Simulation summary

Sc2GaAlO6 (Cm) / MACE-MPA-0 (machine-learned potential) / cell volume per atom 11.4 Å3/atom
CaGaAl2As (P3m1) / GGA-PBE (remark: without LO-TO splitting) / ω_max(Γ) 296 cm^-1